Calculated properties

PW91 gives lanthanum scandium oxide (LaScO3) (R-3c) a hole effective mass (harmonic mean over directions) of 0.830 mₑ. DFT (LDA) predicts that SrCaHf2O4F4 (Pm) (remark: doubtful) has a hole effective mass (harmonic mean over directions) of 5.788 mₑ. DFT (PBEsol) gives B2Nb2SO7 (Cm) a hole effective mass (harmonic mean over directions) of 1.274 mₑ and an enthalpy of mixing ΔH_mix from the I41/amd end members BNbO4 and BNbS4 of 167.4 meV/atom. rev-vdW-DF2 predicts that AgBiPCl (R3m) has a hole effective mass (harmonic mean over directions) of 0.480 mₑ. DFT (PBEsol) gives W2PN3 (Cm) a hole effective mass (harmonic mean over directions) of 0.494 mₑ, a GH of 162.9 GPa, a VRH Young's modulus of 413.7 GPa, a highest zone-center phonon frequency of the computed cell of 1046 1/cm, an enthalpy of mixing ΔH_mix from the P-6m2 end members WN2 and WP2 of 134.4 meV/atom and a polycrystalline Poisson's ratio ν (Hill average) of 0.270. DFT (PBEsol) gives MgPbHfTiO6 (R3m) a hole effective mass (harmonic mean over directions) of 1.687 mₑ. PBE+D3 predicts that Al7P3Sb4 (C2) has a hole effective mass (harmonic mean over directions) of 0.289 mₑ. DFT (LDA) gives Cs4SnGeI7Cl5 (P1) (remark: doubtful) a hole effective mass (harmonic mean over directions) of 0.862 mₑ.